Simulation summary

## clean InP(110) surface after uptake of 1.4 H atoms/nm², reaction H(g) → H(surface), 1.47 nm² cell
rev-vdW-DF2//r2SCAN+rVV10 results
remark: r2SCAN+rVV10 missed its lab check on metals
mean reaction energy (from zero up to this coverage): -2.65 eV

## As on Ga's site near the interface of Al2O3 on As-terminated In0.5Ga0.5As(001), 8.4 Å into the In0.5Ga0.5As from interface 2, the lower As-terminated (001) face of In0.5Ga0.5As against Al2O3, at a site bonded to 4 As
DFT-HSE06 results
remark: one site in one model; shallow levels aren't counted
stable charge with the Fermi level at the VBM of In0.5Ga0.5As: 2 e
stable charge with the Fermi level at the CBM of In0.5Ga0.5As: 0.00 e

## otherwise H-terminated Si(001)-(2×1), reaction F* + H* → HF(g) (recombinative desorption) at the two atoms of one dimer (Si-F and Ge-H), 2.36 nm² cell
HSE06-D3(BJ)//r2SCAN+rVV10 results
remark: r2SCAN+rVV10 missed its lab check on barriers
activation barrier: 2.51 eV
reverse barrier (from the adsorbed products): 0.07 eV
overall barrier (largest rise from any state to a later one, desorption included): 2.70 eV

## an O vacancy in amorphous In-Ga-Zn oxide (In:Ga:Zn = 1:1:2), 162-atom sample no. 8, Fermi level at the conduction band minimum, against ½O2
HISS results
remark: a learned potential made the glass; not checked against measurements; corrected for the glass's own relaxation
lowest formation energy plus long-range migration barrier (charge +2): 4.84 eV